HSE06 (on a learned potential's structures, which DFT didn't relax again where its forces were small, with any size correction from that potential's own relaxations, and in HSE06's lattice) predicts that SrNb2O4 (Pbcm, no. 57) (ion: O, by: vacancy, charge: 0, directions: 1) has a migration barrier for O by vacancies in a neutral cell along the easiest path, by HSE06 of 2.55 eV.